Within rev-vdW-DF2, solid Ti(C6H6NO)2(OiPr)2 (C6H6NO has SMILES Cc1cccc([O-])n1) (molecular solid, P21/c, 8 f.u. per primitive cell) is found to have a ρ of 1.293 g/cm^3 and a lattice parameter along the unique axis of 13.132 Å. Ge-Ce co-doped m-ZrO₂ (P21/c), 3.12 cat% Ge and 3.12 cat% Ce (0 GPa, Zr₃₀GeCeO₆₄ quasirandom supercell, single configuration) was studied in r2SCAN+rVV10, where its mass density equals 5.841 g/cm^3 and its effective polar vibrational mode frequency equals 343 cm^-1. Within PBEsol, randomly distributed Mg_Ru substitutional defects in RuAl intermetallic (space group Pm-3m) (6% of Ru sites, equivalent to 2.8 per 100 total lattice sites) is found to have a ρ of 7.68 g/cm^3 and a volume change relative to the perfect crystal with the same number of lattice sites (uncertainty at least 0.5 percentage points) of 1.4 %. Within rev-vdW-DF2, solid Co(C12H15Si)(cod) (C12H15Si has SMILES C[Si](C)(C)[c-]1ccc2ccccc21) (crystal type: molecular, space group: Pbca, formula units per cell: 8) is found to have a ρ of 1.364 g/cm^3, a length of the shortest crystallographic axis of 6.637 Å, a second-largest lattice constant of 17.526 Å and a maximum cell length of 29.665 Å. Within PBEsol, randomly distributed Mo_Hf substitutional defects in hafnium nitride (HfN) (space group Fm-3m) (24% of Hf sites, equivalent to 12.0 per 100 total lattice sites) is found to have a ρ of 13.0 g/cm^3 and a volume change relative to the perfect crystal with the same number of lattice sites (uncertainty at least 0.5 percentage points) of -2.6 %. non-crystalline Ru₇₂Al₁₈N₁₀ (rapidly cooled from the liquid state) was studied in PBEsol (remark: a learned potential made the glass), where its mass density equals 9.94 g/cm^3. monoclinic P21/c ZrO₂ with 6.25% cation-site Nd doping and 1.56% of O sites vacant for charge compensation (on a (001) polar-phase template at 0% epitaxial strain, in its own energetically favored orientation, one Zr₃₀Nd₂O₆₃ quasirandom configuration) was studied in r2SCAN+rVV10, where its mass density equals 5.937 g/cm^3 and its effective polar vibrational mode frequency equals 338 cm^-1. Within r2SCAN+rVV10, Ca-Mo co-doped m-HfO₂ (P21/c), 3.12 cat% Ca and 3.12 cat% Mo (0 GPa, Hf₃₀CaMoO₆₄ quasirandom supercell, single configuration) is found to have a mass density of 9.867 g/cm^3 and an effective polar vibrational mode frequency of 340 cm^-1. Within PBEsol, randomly distributed Zr_Al substitutional defects in NiAl intermetallic (space group Pm-3m) (24% of Al sites, equivalent to 11.8 per 100 total lattice sites) is found to have a ρ of 6.52 g/cm^3 and a volume change relative to the perfect crystal with the same number of lattice sites (uncertainty at least 0.5 percentage points) of 10.0 %. Anti-site disordering in OsAl intermetallic (space group Pm-3m) (long-range order parameter S = 0.75 (S = 1 fully ordered, S = 0 fully random), ferromagnetic starting moments) was studied in PBEsol (remark: relaxed without spin), where its ρ equals 13.1 g/cm^3 and its volume change relative to the perfect crystal with the same number of lattice sites (uncertainty at least 0.5 percentage points) equals 2.1 %. Within PBEsol, randomly distributed Nb_Ti substitutional defects in titanium silicide (TiSi₂) (space group Fddd) (36% of Ti sites, equivalent to 11.9 per 100 total lattice sites) is found to have a ρ of 4.74 g/cm^3 and a volume change relative to the perfect crystal with the same number of lattice sites (uncertainty at least 0.5 percentage points) of 1.8 %. Within rev-vdW-DF2, solid La(C5Me5)2(C5HMe4) (C5HMe4 has SMILES Cc1c(C)c(C)[cH-]c1C) (molecular crystal, space group P-1, Z = 4 in the primitive cell, hypothetical structure based on the Dy analogue) is found to have a ρ of 1.404 g/cm^3. Within rev-vdW-DF2, solid Dy(C11H24N3)(C5H5)2 (C11H24N3 has SMILES CC(C)[N-]C(=NC(C)(C)C)NC(C)C) (crystal type: molecular, space group: Pbca, formula units per cell: 8) is found to have a ρ of 1.547 g/cm^3, a length of the shortest crystallographic axis of 10.908 Å, a second-largest lattice constant of 14.894 Å and a maximum cell length of 25.959 Å. Within r2SCAN+rVV10, Al-Mo co-doped m-HfO₂ (P21/c), 12.5 cat% Al and 6.25 cat% Mo (0 GPa, Hf₂₆Al₄Mo₂O₆₄ quasirandom supercell, single configuration) is found to have a mass density of 9.217 g/cm^3 and an effective polar vibrational mode frequency of 316 cm^-1. Within r2SCAN+rVV10, wurtzite-structure GaN containing 37.5 at.% zinc and 12.5 at.% molybdenum relative to total cations (0 GPa, Ga₂₄Zn₁₈Mo₆N₄₈ quasirandom supercell, single configuration) (remark: only r2SCAN+rVV10 found the lowest electronic state) is found to have a mass density of 5.988 g/cm^3. Within r2SCAN+rVV10, tetragonal (P42/nmc) Hf₀.₅Zr₀.₅O₂ co-doped with 6.25 at.% Ba and 6.25 at.% W (cation basis) (0 GPa, Hf₁₄Zr₁₄Ba₂W₂O₆₄ quasirandom supercell, single configuration) (remark: the tetragonal cell is distorted, and is tetragonal only on average) is found to have a mass density of 8.184 g/cm^3 and an effective polar vibrational mode frequency of 223 cm^-1. monoclinic (P21/c) ZrO2 with Ba on 3.12% of the cation sites and W on 3.12% of the cation sites (stress-free, one quasi-random Zr30BaWO64 cell) was studied in r2SCAN+rVV10, where its mass density equals 6.012 g/cm^3 and its effective polar vibrational mode frequency equals 333 cm^-1. non-crystalline Ni₄₈Al₁₂N₄₀ (quenched melt, initial moments set parallel) was studied in PBEsol (remark: some light atoms bonded to each other; partly a metal with trapped N2 molecules; its elements have begun to separate, so it may depend on the cell's size; not fully relaxed; a learned potential made the glass), where its mass density equals 5.48 g/cm^3. Randomly distributed Ta_Cu substitutional defects in Cu (space group Fm-3m) (defect-to-lattice-site ratio 2.9:100) was studied in PBEsol, where its ρ equals 9.64 g/cm^3 and its volume change relative to the perfect crystal with the same number of lattice sites (uncertainty at least 0.5 percentage points) equals 2.3 %. Within r2SCAN+rVV10, wurtzite ZnO with Ge on 2.08% of the cation sites and compensating vacancies on 2.08% of the cation sites (stress-free, one quasi-random Zn46GeO48 cell) is found to have a mass density of 5.685 g/cm^3, an effective polar-mode frequency perpendicular to the c-axis of 391 cm^-1 and an effective polar phonon frequency along c of 366 cm^-1. Randomly placed Nb atoms on Mo sites in Mo (space group Im-3m) (6.0 per 100 lattice sites) was studied in PBEsol, where its ρ equals 10.4 g/cm^3 and its volume change relative to the perfect crystal with the same number of lattice sites (uncertainty at least 0.5 percentage points) equals 0.9 %. amorphous Cu50Ta50 was studied in r2SCAN (remark: not checked against measurements; a learned potential made the glass), where its density equals 13.54 g/cm³ and its rough bulk modulus equals 190 GPa. w-Zn₀.₆₇Mg₀.₃₃O with 4.17% In and 2.08% compensating vacancies on the cation sublattice (0 GPa, Zn₂₉Mg₁₆In₂O₄₈ quasirandom supercell, single configuration) was studied in r2SCAN+rVV10, where its mass density equals 4.811 g/cm^3, its effective polar-mode frequency perpendicular to the c-axis equals 436 cm^-1 and its effective polar phonon frequency along c equals 360 cm^-1. Randomly distributed Al_Co substitutional defects in CoAl intermetallic (space group Pm-3m) (defect concentration 24% on the Co sublattice, 11.8 per 100 sites overall, FM starting configuration) was studied in PBEsol, where its ρ equals 5.35 g/cm^3 and its volume change relative to the perfect crystal with the same number of lattice sites (uncertainty at least 0.5 percentage points) equals 8.5 %.